Calculated properties

A surface Rh atom (bonded to 9 Rh, and to F of the adsorbate; level with the adsorbate-free surface's top heavy atom; one of 8 alike) beside reacted ClF3 (split into Cl (on Rh) and 3 × F (on Rh)) on clean Rh(111) (coverage = 1.01/nm2) was studied in r2SCAN on r2SCAN+rVV10 geometries (remark: other products may be lower), where its Bader charge of Rh (ground state) equals 0.15 e, its Bader charge of Rh (with the core hole, counting its charge) equals 0.01 e and its range of the initial-state Rh 3d5/2 shifts over the like atoms (highest less lowest) equals 0.30 eV.